Simulation summary

[PBEsol + Boltzmann transport] LuAlSi in Cmcm, No. 63 (remark: the same calculation in r2SCAN missed its lab check): phonon-limited resistivity at 295 K (along a) = 11.2 μΩ cm, phonon-limited resistivity at 295 K (along b) = 26.1 μΩ cm, phonon-limited resistivity at 295 K (along c) = 14.5 μΩ cm, phonon-limited resistivity at 295 K (averaged over directions) = 15.3 μΩ cm
[r2SCAN + Boltzmann transport] CaAg2 in Imma (remark: this method missed its lab check): phonon-limited resistivity at 295 K (along a) = 5.65 μΩ cm, phonon-limited resistivity at 295 K (along b) = 10.4 μΩ cm, phonon-limited resistivity at 295 K (along c) = 7.89 μΩ cm, phonon-limited resistivity at 295 K (averaged over directions) = 7.51 μΩ cm